Relaxed structures from a DFT study of (benzene)(1,3-cyclohexadiene)ruthenium adsorbed on amorphous SiO2 with 4.1 F per nm²

They can include metastable forms and reference structures, such as a clean host or a free molecule. Learned potentials proposed many of the starting structures, and made any amorphous part.

A slab (C12F6H20O54RuSi29), relaxed in r2SCAN+rVV10 with the first 34 atoms held:
122
Lattice="12.0481 0 0 -0.1842 12.0409 0 0 0 31" pbc="T T F"
H 6.495 8.504 5
H 1.397 2.37 5.221
H 5.891 4.253 5.189
H 11.44 11.547 5.236
O 0.269 11.591 5.618
O 0.771 2.226 5.933
O 8.161 3.645 6.092
H 10.633 4.226 6.212
Si 6.606 3.958 6.436
Si 6.571 8.685 6.449
Si 0.771 0.764 6.654
O 7.192 10.182 6.744
H 2.94 4.14 6.884
Si 9.444 3.98 7.027
O 5.941 2.668 7.147
O 7.549 7.546 7.092
O 5.076 8.57 7.086
O 2.237 0.405 7.21
O 6.488 5.182 7.481
O 9.145 0.083 7.704
O 11.695 0.874 7.784
O 9.067 5.368 7.81
O 3.884 10.753 7.875
O 9.703 2.679 7.951
Si 7.654 6.183 7.968
Si 7.948 10.878 8
Si 3.326 0.06 8.346
Si 10.2 1.178 8.301
Si 4.285 9.267 8.312
O 8.806 9.659 8.647
O 2.967 8.441 8.835
O 6.863 11.426 9.101
O 5.329 9.28 9.562
O 2.308 11.819 9.685
Si 3.012 4.302 8.33
O 2.998 5.895 8.487
O 4.471 1.165 8.661
Si 5.359 2.517 8.664
O 4.383 3.751 8.986
O 1.8 3.588 9.134
O 7.291 6.465 9.512
Si 2.836 7.03 9.593
O 6.532 2.621 9.796
O 10.354 1.106 9.901
Si 9.181 9.473 10.221
O 1.399 6.809 10.318
O 11.733 3.306 10.539
O 10.662 10.008 10.495
O 4.118 7.049 10.601
Si 1.304 3.326 10.657
O 8.996 7.957 10.735
Si 7.108 11.495 10.709
O 9.049 3.186 10.761
Si 10.468 2.38 10.905
Si 4.962 8.41 10.926
O 7.973 0.866 11.047
Si 7.62 2.439 10.982
Si 7.645 7.087 10.95
Si 1.996 0.297 11.126
O 8.15 10.347 11.099
O 1.944 1.924 11.186
O 0.316 11.81 11.333
O 6.398 7.966 11.525
O 1.725 4.583 11.617
O 5.862 11.368 11.742
Si 1.196 6.114 11.783
Si 11.422 10.599 11.79
O 3.998 9.286 11.88
O 7.939 5.916 12.015
O 0.252 9.351 12.319
O 2.738 11.638 12.262
O 10.755 1.838 12.389
O 11.738 6.074 12.417
O 7.124 2.786 12.492
O 1.94 7.201 12.75
O 10.389 11.25 12.874
Si 3.356 10.306 12.965
H 4.254 2.092 13.142
Si 10.323 0.711 13.449
Si 1.144 8.493 13.364
Si 5.922 11.363 13.386
H 5.321 4.34 13.475
Si 8.526 5.725 13.492
F 9.207 4.305 13.578
C 3.734 2.869 13.688
Si 7.436 1.903 13.833
O 9.661 6.82 13.839
F 7.113 10.447 13.846
O 8.805 1.045 13.857
C 4.34 4.132 13.886
Si 11.253 6.549 13.907
O 2.27 9.523 13.889
O 4.542 10.775 13.945
O 6.272 0.801 13.974
H 2.06 1.595 14.208
C 2.482 2.59 14.279
O 0.058 7.845 14.393
F 7.367 5.805 14.538
C 3.654 5.137 14.611
F 11.233 0.869 14.722
H 4.126 6.096 14.787
C 1.771 3.598 14.994
F 11.47 5.406 14.961
F 7.405 2.871 15.059
C 2.369 4.869 15.153
H 0.812 3.38 15.44
H 1.875 5.62 15.757
Ru 3.766 3.33 15.898
H 5.785 1.419 16.539
H 3.403 0.679 16.814
C 5.044 2.042 17.023
C 3.689 1.638 17.244
H 6.262 3.866 17.152
C 5.31 3.397 17.369
C 4.168 4.096 17.875
H 4.272 5.176 17.967
H 1.91 1.833 18.411
C 2.984 1.994 18.537
C 3.271 3.452 18.913
H 2.34 4.021 18.981
H 3.305 1.312 19.335
H 3.742 3.517 19.902

A slab (C12F6H20O54RuSi29), relaxed in r2SCAN+rVV10 with the first 34 atoms held:
122
Lattice="12.0481 0 0 -0.1842 12.0409 0 0 0 31" pbc="T T F"
H 6.495 8.504 5
H 1.397 2.37 5.221
H 5.891 4.253 5.189
H 11.44 11.547 5.236
O 0.269 11.591 5.618
O 0.771 2.226 5.933
O 8.161 3.645 6.092
H 10.633 4.226 6.212
Si 6.606 3.958 6.436
Si 6.571 8.685 6.449
Si 0.771 0.764 6.654
O 7.192 10.182 6.744
H 2.94 4.14 6.884
Si 9.444 3.98 7.027
O 5.941 2.668 7.147
O 7.549 7.546 7.092
O 5.076 8.57 7.086
O 2.237 0.405 7.21
O 6.488 5.182 7.481
O 9.145 0.083 7.704
O 11.695 0.874 7.784
O 9.067 5.368 7.81
O 3.884 10.753 7.875
O 9.703 2.679 7.951
Si 7.654 6.183 7.968
Si 7.948 10.878 8
Si 3.326 0.06 8.346
Si 10.2 1.178 8.301
Si 4.285 9.267 8.312
O 8.806 9.659 8.647
O 2.967 8.441 8.835
O 6.863 11.426 9.101
O 5.329 9.28 9.562
O 2.308 11.819 9.685
Si 3.015 4.297 8.329
O 3.02 5.893 8.461
O 4.472 1.163 8.66
Si 5.361 2.515 8.661
O 4.383 3.746 8.989
O 1.806 3.593 9.15
O 7.309 6.457 9.518
Si 2.851 7.021 9.573
O 6.541 2.626 9.781
O 10.348 1.101 9.903
Si 9.185 9.48 10.222
O 1.406 6.781 10.273
O 10.665 10.023 10.491
O 11.744 3.276 10.564
O 4.129 7.035 10.585
Si 1.314 3.315 10.672
O 9.008 7.964 10.738
Si 7.104 11.496 10.708
O 9.051 3.183 10.767
Si 10.463 2.366 10.92
Si 4.972 8.396 10.922
Si 7.613 2.447 10.979
Si 7.664 7.082 10.957
Si 2.002 0.288 11.133
O 7.957 0.873 11.052
O 8.149 10.351 11.098
O 1.974 1.923 11.219
O 0.312 11.826 11.345
O 6.408 7.954 11.52
O 1.722 4.577 11.637
Si 1.185 6.118 11.742
O 5.851 11.359 11.731
Si 11.413 10.613 11.795
O 4.004 9.258 11.882
O 7.98 5.921 12.028
O 2.747 11.604 12.245
O 11.716 6.094 12.342
O 0.241 9.366 12.328
O 10.725 1.829 12.412
O 7.088 2.813 12.473
O 1.922 7.203 12.711
O 10.358 11.251 12.864
Si 3.355 10.277 12.964
Si 1.135 8.488 13.357
Si 5.897 11.381 13.373
Si 10.255 0.699 13.457
Si 8.541 5.683 13.509
F 9.185 4.243 13.578
O 8.725 1.041 13.825
Si 7.368 1.917 13.811
O 6.177 0.839 13.936
H 3.343 1.454 13.931
Si 11.298 6.499 13.875
O 9.704 6.726 13.906
O 2.267 9.504 13.886
F 7.118 10.52 13.858
O 4.541 10.751 13.942
H 1.261 2.825 14.025
H 2.993 5.332 14.093
O 0.049 7.822 14.37
H 5.27 4.371 14.481
F 7.388 5.788 14.553
F 11.099 0.834 14.772
F 11.672 5.305 14.827
C 2.874 1.66 14.884
C 1.696 2.439 14.94
F 7.321 2.862 15.056
C 3.36 5.317 15.117
C 4.648 4.719 15.297
H 3.431 7.418 15.597
H 1.871 6.655 15.872
C 2.949 6.501 15.967
H 4.435 0.707 16.055
C 3.503 1.256 16.087
C 1.086 2.754 16.189
H 0.183 3.346 16.22
Ru 3.196 3.45 16.181
C 4.993 4.488 16.659
H 5.892 3.95 16.935
C 2.906 1.569 17.335
C 1.698 2.311 17.378
C 3.314 6.249 17.436
C 3.979 4.895 17.587
H 3.98 7.036 17.814
H 2.419 6.278 18.062
H 3.395 1.282 18.256
H 1.275 2.589 18.335
H 4.113 4.566 18.615
